Calculated properties

We ran HSE on an O vacancy with added 2 H near the interface of SiO2 on relaxed Si0.5Ge0.5(001) (0.0 Å into the amorphous SiO2 from interface 1) (remark: one site in one model; shallow levels aren't counted) and found that its stable charge across the gap of Si0.5Ge0.5 is 0.00 e.